- Si2GeO6 (space group C222): r²SCAN (remark: doubtful: it includes the strain energy of another functional's geometry) mixing enthalpy with respect to P6222 SiO2 and P6222 GeO2 3.163 meV atom⁻¹
- CaZn2Sb2 (space group P-3m1), In_Zn, on 1 of 12 sublattice sites: revPBE (remark: doubtful: it includes the strain energy of another functional's geometry) substitution energy E_sub 0.65 eV
- Al4P3As (space group R3m), V_P^{0} (site 1 of 3), 32 atoms/cell: HSEsol (remark: doubtful) M_tot per cell 0.250 Bohr magnetons, largest atomic spin magnetic moment 0.019 Bohr magnetons
- CsCu2I3 (space group Cmcm), Cs_i^{0}, relative to the pure elements, supercell of 24 atoms: PBEsol+D3(BJ)-ATM (remark: doubtful: it includes the strain energy of another functional's geometry) ΔEf -0.65 eV
- Mg2Pr (space group I41/amd): r²SCAN calculated electronic band gap 0.00 eV
- (100)-oriented HfSiS surface (space group P4/nmm), film 3.5 angstroms in thickness: GGA-PBEsol surface energy γ 1.23 J m-2
- KNiPS4 (space group P42/mnm), V_K^{0}, relative to the pure elements, supercell of 28 atoms: PET-OMat-S (machine-learned potential) ΔEf 2.71 eV
- Cu6SnSi (space group Pmm2): GGA-PBE electronic density of states near the Fermi level (within about 0.4 eV) 0.255 states/eV per atom
- VSnSe4 (space group P2/m), 2D form, 1 ML: DFT-LDA work function φ 5.60 eV
- (11-20)-oriented Ga2NP surface (space group R3m), film 5.3 angstroms in thickness: GGA-PBEsol calculated electronic band gap 0.64 eV
- InAlN2 (space group R3m), Si substituting for In, 1 in 7: r²SCAN length of lattice vector a 3.269 Å, lattice parameter c 16.20 Å, average distance from the dopant site to its 4 nearest neighbors 1.771 Å, volume change per atom -3.340 %
- (100)-oriented SnSiO4 surface (space group Pmn21), film 4.4 angstroms in thickness: GGA-PBEsol electron affinity (EA) 6.82 eV